trigonal CuAlTe2 (copper aluminium ditelluride) (P3m1, No. 156) by r²SCAN+D3(BJ) -> volume 27.1 Å^3/atom